Compound & Symmetry & System & Method & Remark & Result & measured \\
\hline
Si2SO3 & C2 & - & PBEsol & - & volume 17 Å³/atom & - \\
YRhTe & F-43m & - & PET-MAD-S 1.6 (machine-learned potential) & - & lowest optical phonon at the zone centre (negative if imaginary) 145.8 cm⁻¹ & - \\
Pd2B & C2/m & - & PBEsol & - & density of states within about 0.2 eV of the Fermi level 0.356 states/eV per atom; Drude plasma energy (mean over directions) 5.488 eV; resistivity times mean free path, ρλ (mean over directions) 10.49 10⁻¹⁶ Ω m² & - \\
NaLiGa2Se4 & I-4 & - & PBEsol & - & elastic Debye temperature 192.9 K & - \\
LiRh2Ga & Fm-3m & - & HSE06 & - & lowest optical phonon at the zone centre (negative if imaginary) 186.5 cm⁻¹ & - \\
GeSe2 & P3_121 & - & HSE06 & - & density 4.626 g/cm³; mean distance to the nearest neighbour 2.376 Å; lattice constant a 6.215 Å; lattice constant c 7.421 Å; mean distance from the Se site to its 2 nearest neighbours 2.381 Å & GeSe2 (layered, α-GeS2 type, P21/c): density 4.39 g/cm³ \\
In2PbF4 & I4/mmm & - & MS0 & doubtful: it includes the strain energy of another functional's geometry & energy of formation -1.9 eV/atom & - \\
ordered Hf0.5Ti0.5S2 & C2/c & on the lattice of HfZrS4 & SOGGA & - & computed smallest direct gap 0.651 eV & - \\
BaSnWO6 & P312 & - & LDA & without LO-TO splitting & top optical phonon 782 cm-1 & - \\
MnFe2Co & I4/mmm & - & PBEsol & doubtful & lowest optical phonon at the zone centre (negative if imaginary) 218.2 cm⁻¹ & - \\
SrPd2In & P6_3/mmc & - & HSE06 & without LO-TO splitting & top optical phonon 177 cm-1 & - \\
NaHS & P2_1/m & - & AM05 & without LO-TO splitting & top optical phonon 2481 cm-1 & - \\
CaIrAg & Imma & - & LAK & - & density of states within about 0.2 eV of the Fermi level 0.772 states/eV per atom & - \\
Mg2FeH6 & Fm-3m & at 5 GPa & r2SCAN & - & computed smallest direct gap 2.493 eV & - \\
ordered Hg0.75Cd0.25Se0.5Te0.5 & Pmm2 & - & Stillinger-Weber (force field) & without LO-TO splitting & top optical phonon 230 cm-1 & - \\
L12 Fe3Ga & Pm-3m & - & optB86b-vdW & - & lowest optical phonon at the zone centre (negative if imaginary) 187.9 cm⁻¹ & - \\
ScRh3B2 & P6/mmm & +4.5% shear strain between [0001] and [1-100] & PBEsol & - & lowest optical phonon at the zone centre (negative if imaginary) -26.65 cm⁻¹ & - \\
CaPdCu4 & F-43m & - & HSE06 & - & Poisson's ratio (Hill average) 0.318; longitudinal speed of sound in a polycrystal 4.434 km/s; transverse speed of sound in a polycrystal 2.290 km/s; elastic Debye temperature 309.5 K & - \\
MgSb2 & I4122 & - & r2SCAN & - & mean electron mass 0.22 m_e & - \\
LaMoN2 & P4/mmm & - & vdW-DF-C09 & - & volume 14 Å³/atom & - \\
Hf3O & R-3c & - & LDA & - & density of states within about 0.2 eV of the Fermi level 0.318 states/eV per atom & - \\
LuRh2PtB & P4/mmm & - & r2SCAN & - & energy of formation -0.9 eV/atom & - \\
Nb2Ru & I4/mmm & - & BEEF-vdW & - & volume 17 Å³/atom & - \\
PbHg4Se5 & Imm2 & on the lattice of PbHg4S5 & r2SCAN+rVV10 & doubtful: a control may not isolate what it is meant to, or may not be quite as described & computed band gap 1.0 eV & - \\